Simulation summary

[PET-OMat-S (machine-learned potential)] ordered Mg₀.₂₅Hg₀.₅Zn₀.₂₅Te in Pmm2, uniaxially strained by -1% along [001]: mean atomic volume = 34.2 Å³/atom
[rVV10+SOC] Ca2LiIn3Al4 in P-4m2 (remark: doubtful): density of states within about 0.2 eV of the Fermi energy = 0.238 states/eV per atom